Simulation summary

Compound, Symmetry, Functional, Result
monoclinic Cl1 Pr3 S8 Si2, "C2/c, No. 15", DFT-r2SCAN, Pr 5d electron count per atom (filled states) 1.7; Si 3p electron count per atom (filled states) 2.2; S 3p electron count per atom (filled states) 4.7; S 3p-band center vs. VBM (occupied states) -1.97 eV; Cl 3p electron count per atom (filled states) 5.5; Cl 3p-band center vs. VBM (occupied states) -1.89 eV
orthorhombic Ag1 Ba1 Zn3, "Fmm2, No. 42", DFT-r2SCAN, Ba 5p electron count per atom (filled states) 6.0; centre of gravity of the occupied Ba 5p states with respect to the Fermi energy -13.78 eV; Ag 4d electron count per atom (filled states) 9.9; centre of gravity of the occupied Ag 4d states with respect to the Fermi energy -5.09 eV; Zn 3d electron count per atom (filled states) 10; centre of gravity of the occupied Zn 3d states with respect to the Fermi energy -7.46 eV
MnCoAlB2, Amm2, DFT-r2SCAN, B 2p electron count per atom (filled states) 2.7; centre of gravity of the occupied B 2p states with respect to the Fermi energy -5.85 eV
monoclinic Ho1 S4 Si1 Tl1, "P2_1/m, No. 11", r²SCAN+rVV10, Tl 6s electron count per atom (filled states) 1.9; Tl 6s-band center vs. VBM (occupied states) -3.71 eV; Tl 6p electron count per atom (filled states) 0.8; Ho 5d electron count per atom (filled states) 1.7; Si 3p electron count per atom (filled states) 2.2; S 3p electron count per atom (filled states) 4.7
RbC2N2I3, Pmmn, r²SCAN+rVV10, I 5p electron count per atom (filled states) 5.0; I 5p-band center vs. VBM (occupied states) -1.56 eV
rhombohedral Ba1 Cd2 Na2 Sn2, "R-3m, No. 166", DFT-r2SCAN, Ba 5p electron count per atom (filled states) 6.0; centre of gravity of the occupied Ba 5p states with respect to the Fermi energy -14.13 eV; Cd 4d electron count per atom (filled states) 10; centre of gravity of the occupied Cd 4d states with respect to the Fermi energy -9.29 eV; Sn 5s electron count per atom (filled states) 1.7; centre of gravity of the occupied Sn 5s states with respect to the Fermi energy -7.13 eV
Ba4SbI3, P2/c, r²SCAN+rVV10, I 5p electron count per atom (filled states) 5.7; centre of gravity of the occupied I 5p states with respect to the Fermi energy -5.61 eV
YCu9In2, R-3m, DFT-r2SCAN, Y 4d electron count per atom (filled states) 2.3; centre of gravity of the occupied Y 4d states with respect to the Fermi energy -2.87 eV; Cu 3d electron count per atom (filled states) 9.8; centre of gravity of the occupied Cu 3d states with respect to the Fermi energy -3.17 eV; In 5s electron count per atom (filled states) 1.2; centre of gravity of the occupied In 5s states with respect to the Fermi energy -5.87 eV
Ti6RhIr, Cmmm, DFT-r2SCAN, Ti 3d electron count per atom (filled states) 2.9; centre of gravity of the occupied Ti 3d states with respect to the Fermi energy -1.69 eV; Rh 4d electron count per atom (filled states) 8.3; centre of gravity of the occupied Rh 4d states with respect to the Fermi energy -3.31 eV; Ir 5d electron count per atom (filled states) 7.9; centre of gravity of the occupied Ir 5d states with respect to the Fermi energy -3.55 eV
hexagonal Gd2 Ge3 Zn6, "P-62m, No. 189", DFT-r2SCAN, Gd 5d electron count per atom (filled states) 2.5; centre of gravity of the occupied Gd 5d states with respect to the Fermi energy -2.95 eV; Gd 4f electron count per atom (filled states) 7.1; centre of gravity of the occupied Gd 4f states with respect to the Fermi energy -5.83 eV; Zn 3d electron count per atom (filled states) 10; centre of gravity of the occupied Zn 3d states with respect to the Fermi energy -8.08 eV
orthorhombic Na4 O7 P2, "P2_12_12_1, No. 19", DFT-r2SCAN, P 3p electron count per atom (filled states) 1.1; P 3p-band center vs. VBM (occupied states) -4.63 eV; O 2p electron count per atom (filled states) 5.1; O 2p-band center vs. VBM (occupied states) -2.33 eV
monoclinic C10H8Br2N2Pb, "C2/c, No. 15", r²SCAN+rVV10, Pb 6p electron count per atom (filled states) 1.2; Pb 6p-band center vs. VBM (occupied states) -2.37 eV; C 2p electron count per atom (filled states) 2.8; C 2p-band center vs. VBM (occupied states) -5.34 eV; Br 4p electron count per atom (filled states) 5.5; Br 4p-band center vs. VBM (occupied states) -1.29 eV
rhombohedral Br1 H1 I1 Tl1, "R3m, No. 160", r²SCAN+rVV10, Tl 6s electron count per atom (filled states) 2.0; Tl 6s-band center vs. VBM (occupied states) -3.54 eV; Tl 6p electron count per atom (filled states) 0.9; H 1s electron count per atom (filled states) 0.6; H 1s-band center vs. VBM (occupied states) -5.43 eV; I 5p electron count per atom (filled states) 5.3
orthorhombic Ba3 Gd3 Na1 O20 Si6, "Ama2, No. 40", DFT-r2SCAN, Ba 5p electron count per atom (filled states) 5.9; Ba 5p-band center vs. VBM (occupied states) -10.03 eV; Gd 5d electron count per atom (filled states) 1.1; Gd 5d-band center vs. VBM (occupied states) -2.42 eV; Gd 4f electron count per atom (filled states) 7.1; Gd 4f-band center vs. VBM (occupied states) -1.79 eV
hexagonal Cs1 Mo3 Se3, "P6_3/m, No. 176", r²SCAN+rVV10, Cs 5p electron count per atom (filled states) 6.0; centre of gravity of the occupied Cs 5p states with respect to the Fermi energy -9.67 eV; Mo 4d electron count per atom (filled states) 5.2; centre of gravity of the occupied Mo 4d states with respect to the Fermi energy -3.31 eV; Se 4p electron count per atom (filled states) 4.6; centre of gravity of the occupied Se 4p states with respect to the Fermi energy -4.06 eV
PtScTaO6, P42nm, DFT-r2SCAN, O 2p electron count per atom (filled states) 4.9; O 2p-band center vs. VBM (occupied states) -3.46 eV
rhombohedral Al1 Pt4 Y1 Zn2, "R-3m, No. 166", DFT-r2SCAN, Y 4d electron count per atom (filled states) 2.1; centre of gravity of the occupied Y 4d states with respect to the Fermi energy -2.77 eV; Pt 5d electron count per atom (filled states) 9.2; centre of gravity of the occupied Pt 5d states with respect to the Fermi energy -3.46 eV; Zn 3d electron count per atom (filled states) 10; centre of gravity of the occupied Zn 3d states with respect to the Fermi energy -7.32 eV
LiTl3Te2Se6, C2/m, r²SCAN+rVV10, Tl 6s electron count per atom (filled states) 1.8; Tl 6s-band center vs. VBM (occupied states) -4.91 eV; Tl 6p electron count per atom (filled states) 1.1; Te 5s electron count per atom (filled states) 2.0; Te 5s-band center vs. VBM (occupied states) -11.70 eV; Te 5p electron count per atom (filled states) 3.2
monoclinic Cu2 Na2 Pu1 Te4, "C2/m, No. 12", r²SCAN+rVV10, Cu 3d electron count per atom (filled states) 9.8; centre of gravity of the occupied Cu 3d states with respect to the Fermi energy -2.38 eV; Pu 6d electron count per atom (filled states) 2.5; Pu 5f electron count per atom (filled states) 5.3; centre of gravity of the occupied Pu 5f states with respect to the Fermi energy -1.23 eV; Te 5s electron count per atom (filled states) 1.7
CsNaPtP2, Cmcm, r²SCAN+rVV10, Cs 5p electron count per atom (filled states) 5.9; Cs 5p-band center vs. VBM (occupied states) -9.64 eV; Pt 5d electron count per atom (filled states) 9.0; Pt 5d-band center vs. VBM (occupied states) -3.30 eV; P 3p electron count per atom (filled states) 3.9; P 3p-band center vs. VBM (occupied states) -3.47 eV
CNGS (CNGS), -, DFT-r2SCAN, Si 3p electron count per atom (filled states) 0.9; Si 3p-band center vs. VBM (occupied states) -3.50 eV; O 2p electron count per atom (filled states) 5.1; O 2p-band center vs. VBM (occupied states) -1.95 eV
triclinic C10H12Cl4MnN2, "P-1, No. 2", r²SCAN+rVV10, N 2p electron count per atom (filled states) 2.8; N 2p-band center vs. VBM (occupied states) -6.87 eV; H 1s electron count per atom (filled states) 0.6; H 1s-band center vs. VBM (occupied states) -6.56 eV; Mn 3d electron count per atom (filled states) 5.3; Mn 3d-band center vs. VBM (occupied states) -1.57 eV
orthorhombic Al6 Ga5 La3, "Pmmn, No. 59", DFT-r2SCAN, Ga 4p electron count per atom (filled states) 2.2; centre of gravity of the occupied Ga 4p states with respect to the Fermi energy -3.03 eV; Al 3p electron count per atom (filled states) 2.0; centre of gravity of the occupied Al 3p states with respect to the Fermi energy -3.72 eV
LaCu8Al4, I4/mmm, DFT-r2SCAN, Al 3p electron count per atom (filled states) 2.7; centre of gravity of the occupied Al 3p states with respect to the Fermi energy -3.65 eV
double perovskite LiLa2OsO6, -, DFT-r2SCAN, La 5d electron count per atom (filled states) 1.1; La 5d-band center vs. VBM (occupied states) -4.01 eV; La 4f electron count per atom (filled states) 0.2; La 4f-band center vs. VBM (occupied states) -2.98 eV; Os 5d electron count per atom (filled states) 5.2; Os 5d-band center vs. VBM (occupied states) -4.45 eV
CsTl2F7, Cmmm, DFT-r2SCAN, Cs 5p electron count per atom (filled states) 5.9; Cs 5p-band center vs. VBM (occupied states) -3.89 eV; Tl 6s electron count per atom (filled states) 0.6; Tl 6s-band center vs. VBM (occupied states) -4.45 eV; Tl 6p electron count per atom (filled states) 0.5; Tl 6p-band center vs. VBM (occupied states) -2.32 eV
monoclinic ordered NBr0.5Cl0.5, "C2/c, No. 15", r²SCAN+rVV10, N 2p electron count per atom (filled states) 3.0; N 2p-band center vs. VBM (occupied states) -5.05 eV; Br 4p electron count per atom (filled states) 4.8; Br 4p-band center vs. VBM (occupied states) -1.91 eV; Cl 3p electron count per atom (filled states) 5.0; Cl 3p-band center vs. VBM (occupied states) -2.83 eV
triclinic Ac4 Cr3 Mg1 O12, "P-1, No. 2", r²SCAN+U, Cr 3d electron count per atom (filled states) 4.0; Cr 3d-band center vs. VBM (occupied states) -2.76 eV; Ac 6d electron count per atom (filled states) 1.1; Ac 6d-band center vs. VBM (occupied states) -3.54 eV; Ac 5f electron count per atom (filled states) 0.4; Ac 5f-band center vs. VBM (occupied states) -3.11 eV
LaNiAgSn2, P4/nmm, DFT-r2SCAN, La 5d electron count per atom (filled states) 2.2; centre of gravity of the occupied La 5d states with respect to the Fermi energy -2.25 eV; La 4f electron count per atom (filled states) 0.2; centre of gravity of the occupied La 4f states with respect to the Fermi energy -1.52 eV; Ni 3d electron count per atom (filled states) 8.9; centre of gravity of the occupied Ni 3d states with respect to the Fermi energy -1.93 eV
triclinic Cd2CP2O6Cl2·5H2O, "P-1, No. 2", r²SCAN+rVV10, P 3p electron count per atom (filled states) 1.3; P 3p-band center vs. VBM (occupied states) -5.03 eV; O 2p electron count per atom (filled states) 5.1; O 2p-band center vs. VBM (occupied states) -3.03 eV; Cl 3p electron count per atom (filled states) 5.1; Cl 3p-band center vs. VBM (occupied states) -2.53 eV
Fr2Np3O8(TeO3)2, P-1, r²SCAN+U, Te 5p electron count per atom (filled states) 1.9; Te 5p-band center vs. VBM (occupied states) -4.16 eV; O 2p electron count per atom (filled states) 4.6; O 2p-band center vs. VBM (occupied states) -2.45 eV
monoclinic C2 N1 S3 Y6, "C2/m, No. 12", DFT-r2SCAN, Y 4d electron count per atom (filled states) 1.7; centre of gravity of the occupied Y 4d states with respect to the Fermi energy -3.29 eV; C 2p electron count per atom (filled states) 3.4; centre of gravity of the occupied C 2p states with respect to the Fermi energy -1.98 eV; N 2p electron count per atom (filled states) 4.2; centre of gravity of the occupied N 2p states with respect to the Fermi energy -3.46 eV